Calculated properties

We ran LAK on r2SCAN geometries on a Zn atom (bonded to 4 O; 2.33 Å from the defect) at interstitial H (charge +1; as a hydroxyl; nearest metals Zn at 2.3 Å, In at 2.5 Å, In at 2.5 Å, In at 2.7 Å and In at 2.8 Å) in amorphous In-Zn oxide (In:Zn = 1:3) (remark: such values missed their lab check; a learned potential made the glass) and found that its ⁶⁷Zn NMR quadrupolar coupling parameter C_Q is -17.2 MHz.
When the reaction TiF4* → TiF3* + F* on Al-terminated γ-TiAl(110) precovered with 8.8 CH3 per nm² (1.37 nm² of surface per periodic cell) is calculated with harmonic transition-state theory on optB88-vdW//rev-vdW-DF2 (remark: the same calculation in rev-vdW-DF2 missed its lab check on clean surfaces' barriers; the surface itself rearranges; the layer rearranges into a higher form than its reference, and a lower one may exist; the layer has a lower arrangement that the search missed; the barrier may be too high, as the path starts above the reactants' lowest state; the search may have missed a lower arrangement of the layer; may include a further rebuilding of the surface; the layer is metastable; may be too fast, as any rise to the separated fragments isn't counted), the log10 k_f(200 °C) in s⁻¹ is -3.2, the log10 k_f(300 °C) in s⁻¹ is -0.3 and the log10 k_f(400 °C) in s⁻¹ is 1.6.
We ran HSE06 on the Ga-Mn pair (Ga_Si–Mn_i) in Si (silicon) (total spin moment of 5 μB in the +1 charge state and 4 μB in the 0 charge state) (remark: the carrier changes its orbital on the way; such barriers missed their lab check, and real ones can be far lower) and found that its ΔE_b for e⁻ capture (Marcus), initial charge state +1 is 0.10 eV and its Marcus barrier for hole capture in charge state 0 is 2.06 eV.
We ran PBEsol on HfO2 (polar orthorhombic Pca2₁) doped with Mg on 3.12% of the cation sublattice and charge-balanced by vacancies on 1.56% of O sites (lattice-matched to the polar phase's (001) plane under +2% biaxial strain, own minimum-energy orientation, cation disorder from a single Hf31MgO63 SQS) (remark: not checked against measurements) and found that its shortest edge length of the pseudo-cubic unit cell is 4.960 Å, its median of the three pseudocubic lattice parameters is 5.116 Å and its longest pseudocubic lattice constant is 5.325 Å.
We ran r2SCAN+rVV10 on the reaction PH* → P* + H* (decomposition of an adsorbed fragment; the group's H moves to a surface Ge atom that is two bonds from its site) bridging the two atoms of one dimer (Ge and Ge) on otherwise unpassivated Ge(001)-(2×1) (cell cross-section 2.56 nm² parallel to the surface) (remark: other bonds change too; the surface rearranged as it relaxed) and found that its transition-state interatomic distance of the H–Ge bond made in the reaction is 1.66 Å, its transition-state interatomic distance of the P–H bond broken in the reaction is 2.24 Å and its minimum possible magnitude of the imaginary frequency at the saddle point is 592 cm^-1.
We ran r2SCAN+rVV10 on a free-standing (0001) film of 6 cation layers cut from wurtzite (P63mc) AlN (2×2 cell, with 1 × (Cl⁻ added on the positive face and H⁺ added on the negative face) per 33 Å² cell, faces named by its polarization as cut) (remark: not checked against measurements; the film left that phase as it relaxed, and what it became depends on the search) and found that its mean M–(μ_3-N) bond distance on the face with negative bound charge is 1.80 Å, its average Bader charge of N bonded to 3 cations at the negative polar face is -2.36 e, its mean M–(μ_4-N) bond distance on the face with negative bound charge is 1.89 Å, its average Bader charge of N bonded to 4 cations at the negative polar face is -2.42 e, its mean distance from NH to its 3 neighboring cations at the surface with negative polarization charge is 1.89 Å and its Bader charge averaged over NH species bonded to 3 cations at the surface with negative bound charge is -1.63 e.
When a C atom (bonded to 3 H and C) of intact adsorbed EtOH on hydroxylated monoclinic HfO2(-111), with 2.3 terminal OH, 2.3 bridging OH and 2.3 H2O per nm² (coverage 0.76 per nm²) is calculated with PBEsol ΔSCF on r2SCAN+rVV10 geometries (remark: not checked against measurements), the core-level shift of C 1s with respect to the C bonded to 3 H and C in gaseous ethanol is -0.17 eV.
When Si-O bond breaking by aqueous HF/HCl etchant in the Si(CH3)2(OH)-OSi(OH)3 cluster model of low-k carbon-doped oxide (associative route in 1 M pre-associated etchant with 3 extra explicit solvent waters) is calculated with ωB97M-V/C-PCM//B3LYP-D4 (remark: this method missed its lab check; the change with temperature is unreliable), the lg(k/s⁻¹) per bond from Eyring theory at 80 °C and c(preassociated etchant) = 1 mol/L is 3.1.
When an In atom (bonded to 5 O at 2.05 to 2.21 Å; 1.8 Å from the defect's centre; 1.4 Å into the amorphous InGaZnO4 from the interface) at a Ga vacancy with added H (charge -2; 1.1 Å into the amorphous InGaZnO4 from the interface) in a stack of amorphous SiO2 on an amorphous InGaZnO4 substrate (structural model 2) is calculated with HSE06 ΔSCF (remark: atoms' shifts narrowly missed their lab check; one small model of the interface; includes a wider rearrangement of the stack; atoms move off their sites), the change in the same atom's In 3d binding energy on introducing the defect is -1.49 eV.
When a C atom (in C6H18N3Si; bonded to 3 H and N; C-N 1.50 Å; one of 4 alike) of reacted SiH(NMe2)3 (split into C6H18N3Si (on N and Si) and H (on N)) on bare β-Si3N4 (0001) surface (θ = 0.67 nm⁻²) is calculated with r2SCAN ΔSCF on r2SCAN+rVV10 geometries (remark: its lab check passed, but had no case like this; the surface is metastable, as it has a lower form; other products may be lower), the E_B(C 1s) (adsorbate-free surface E_vac = 0, calibrated to one experimental line) is 291.23 eV.
When a Ge dopant on a Cd site (Ge_Cd) in CdTe (cadmium telluride) (total spin moment of 0 μB in the +2 charge state and 1 μB in the +1 charge state) is calculated with HSE06 (remark: such values missed their lab check), the energy released on relaxing charge state +2 from the equilibrium geometry of charge state +1 to its own is 0.37 eV, the Huang–Rhys factor on the q = +2 potential energy surface, starting from the q = +1 structure is 26, the effective vibrational quantum ħΩ at charge +2 along the generalized coordinate Q between charge states +2 and +1 is 14 meV, the energy released on relaxing charge state +1 from the equilibrium geometry of charge state +2 to its own is 0.39 eV, the Huang–Rhys factor on the q = +1 potential energy surface, starting from the q = +2 structure is 29 and the effective vibrational quantum ħΩ at charge +1 along the generalized coordinate Q between charge states +2 and +1 is 13 meV.
We ran RPBE ΔSCF on r2SCAN+rVV10 geometries on a Si atom (bonded to 4 Br, and to N of the surface) of intact adsorbed SiBr4 on clean TiN(100) (θ = 0.86 nm⁻²) (remark: not checked against measurements; partly dissociated, with a bond stretched by over 18%; at best metastable, as a reacted form is lower) and found that its work-function-corrected Si 2p3/2 binding energy shift vs. Si with 4 bonded Br neighbours in SiBr4 vapour (Φ of the adsorbate-free surface added) is -5.87 eV.
When the reaction HCl(g) → HCl(surface, split or whole) on 4H-SiC(000-1), with one H on each top C atom, after adsorbing 4.1 HCl per nm² (0.98 nm² cell) is calculated with HSE06//r2SCAN+rVV10 (remark: r2SCAN+rVV10 missed its lab check on metals; a rebuilt layer, which a real surface needn't reach; on the hexagonally stacked one of this polytype's two terraces), the mean energy change of the reaction on going from zero to this coverage is -0.41 eV and the mean energy of reaction for raising the coverage from 3.1 per nm² to this value is -0.20 eV.
We ran a mean-field microkinetic model on rev-vdW-DF2 (worse than guessing on published processes) on thermal atomic layer deposition of Ir on Ir(111) using Ir(CH2CHCH2)3, O2 and CH3OH, pulsed in that order (doses: 10 Pa for 2 s then 100 Pa for 10 s then 100 Pa for 10 s, with 5 s purges) (remark: this model missed its lab check; the precursor already loosens a ligand as it lands; the model has no sink for the precursor's carbon, so any that stays limits growth; self-limited growth, with solid C favoured) and found that its net Ir growth per cycle at 100 °C is 0.44 atoms/nm².
We ran r2SCAN ΔSCF on a Ga atom (neighbours O at 1.90, 1.90, 1.93, 2.01 and 2.03 Å; nearest metal Ga at 2.86 Å; 3.57 Å from the defect) at an O vacancy (charge +2; the missing O was bonded to 3 Ga; nearest metals Ga at 1.4 Å, Ga at 2.0 Å, Ga at 2.3 Å, Ga at 2.7 Å and Ga at 3.3 Å) in Ga2O3 in the amorphous phase (remark: not checked against measurements; a learned potential made the glass; without the cell's charged background, about 0.2 eV higher per unit of positive charge) and found that its Ga 2p XPS binding energy shift vs. the mean over Ga atoms in the defect-free film is -0.07 eV.
When an O atom (neighbours Zn at 1.89 Å (which has 4 O), Zn at 1.92 Å (4 O), In at 2.03 Å (6 O)) in amorphous InGaZnO4 of low density (4.75 g/cm³) (defect-free, quenched sample 7, 1 eV broadening, energy scale calibrated to ZnO's measured peak) is calculated with r2SCAN with half a core hole (remark: such values missed their lab check; a learned potential made the glass), the O K-edge onset energy (σ = 0.25 Mb) is 531.33 eV, the O K-edge XAS centroid (528–548 eV) is 538.78 eV, the E_peak (O K-edge XAS, peak 1 of 3) is 536.3 eV, the O K-edge XAS peak position (peak 2 of 3) is 539.2 eV and the photon energy at the 3rd of 3 O K-edge absorption maxima is 545.8 eV.
When a regular Si-O bond near the interface of orthorhombic Hf0.5Zr0.5O2(100) on amorphous SiO2 (0.1 Å into the amorphous SiO2 from interface 2, total charge 0, reaction: among the atoms of Si-O + H2, a step that breaks Si-O and H-H and forms Zr-O, Si-H and O-H) is calculated with r2SCAN+rVV10 + transition-state theory with a kT/h prefactor (remark: one path at one site in one model; a more direct path may be much lower; not checked against measurements), the log10 k_f (k_f in s⁻¹, ZPE-corrected) at 125 °C is -22.4, the log10 k_f (k_f in s⁻¹, ZPE-corrected) at 400 °C is -7.8, the log10 of the ZPE-corrected reverse rate constant in s⁻¹ at 125 °C is 4.1 and the log10 of the ZPE-corrected reverse rate constant in s⁻¹ at 400 °C is 7.9.
We ran PBEsol on Fe at the Σ11 (113)[1-10] symmetric tilt grain boundary in fcc Cu (one solute atom per 0.85 nm²) (remark: the same calculation in r2SCAN missed its lab check) and found that its minimum segregation energy over all sites, relative to a substitutional site in bulk Cu (negative if bound) is 0.02 eV.
We ran r2SCAN with semicore states on an O atom (bonded to 2 In and 1 Ga at 1.82 to 2.11 Å) in indium gallium oxide (amorphous, 3 In per 1 Ga) (quenched, defect-free, sample ID 7) (remark: such values missed their lab check; a learned potential made the glass) and found that its nuclear quadrupole coupling constant C_Q of ¹⁷O is 5.43 MHz.
When a C atom (in C5HF6O2; bonded to 3 F and C; C-F 1.34 to 1.35 Å, C-C 1.56 Å) of reacted hexafluoroacetylacetone (enol) (split into C5HF6O2 (on Ga and N) and H (on N)) on clean GaN(10-10) (θ = 1.01 nm⁻²) is calculated with r2SCAN ΔSCF on r2SCAN+rVV10 geometries (remark: not checked against measurements; other products may be lower), the C 1s core-electron binding energy shift (ΔCEBE) relative to isolated Hhfac (C attached to 3 F and C, bonds to non-H atoms of 1.32, 1.34, 1.35 and 1.54 Å) is -2.25 eV, the initial-state part of the C 1s shift (relative to C bonded to 3 F and C in gaseous Hhfac, 1.32, 1.34, 1.35 and 1.54 Å from its heavy neighbours) is -0.70 eV and the final-state (screening) part of the C 1s shift (relative to C bonded to 3 F and C in gaseous Hhfac, 1.32, 1.34, 1.35 and 1.54 Å from its heavy neighbours) is -1.55 eV.
We ran RPBE on rescaled r2SCAN geometries on a free-standing 1.82 nm thick (110) film of TiSi2 (Cmcm) (32 atomic layers, both faces Si-terminated and cut 0.40 Å above the next Si layer) (remark: this method missed its lab check on elements' work functions) and found that its work function is 4.85 eV.
We ran HSE06 on interstitial H in BiSbTe3 (P2/m) (an ordered alloy) (remark: a charge may not be stable; a lower state may be missing; this method missed its lab check) and found that its most positive thermodynamically stable charge state is 1 e and its lowest charge state that is stable is -1 e.
We ran r2SCAN on an O atom (bonded to 3 In; 2.11 Å from the defect) at interstitial H (charge +1; as a hydroxyl; nearest metals In at 2.5 Å, In at 2.6 Å, In at 2.7 Å, In at 2.8 Å and In at 3.2 Å) in indium zinc oxide (amorphous, 5 In per 1 Zn) (remark: not checked against measurements; a learned potential made the glass; without the cell's charged background, about 0.2 eV higher per unit of positive charge; with the core hole its sign may differ) and found that its initial-state O 1s binding energy relative to the average for oxygen in the defect-free film is 0.00 eV and its initial-state oxygen 1s core-electron binding energy minus that of the same atom without the defect is 0.20 eV.
We ran LAK on r2SCAN geometries on an O atom (bonded to 2 In and 1 Ga; to 2 In, 1 Ga and 1 Zn without the defect; 1.80 Å from the defect) at interstitial H (charge -1; as a hydroxyl; nearest metals Zn at 2.4 Å, Ga at 2.4 Å, Ga at 2.5 Å, Ga at 2.7 Å and In at 2.9 Å) in amorphous multicomponent oxide with In, Ga and Zn cations in a mole ratio of 3:2:1 (remark: such values missed their lab check; a learned potential made the glass; metals trap two of the electrons, and in HSE06 such forms are almost never as stable as charge +1; includes a lasting rearrangement of the glass) and found that its nuclear quadrupole coupling constant C_Q of ¹⁷O is -3.59 MHz.